missing O atom with N added, near the boundary of amorphous ZrO₂ on amorphous Al₂O₃ (0.1 Å into the amorphous Al2O3 from interface 1) was studied in HISS (remark: one site in one model; a metastable level in HSE06; the same calculation in HSE06 missed its lab check), where its (+1/0) charge transition level above the VBM of amorphous ZrO₂ equals 3.35 eV. O-deficient site (V_O) with 2 H added, close to the a-ZrO₂/a-SiO₂ interface (0.3 Å into the amorphous ZrO2 from interface 1) was studied in r2SCAN meta-GGA (remark: one site in one model; a metastable level in HSE06; the glass itself may hold the carrier; the passivant doesn't stay bonded at the defect; the defect moves or rebonds away from this site; the same calculation in HSE06 missed its lab check), where its (+3/+2) charge transition level above the VBM of amorphous ZrO₂ equals 0.97 eV.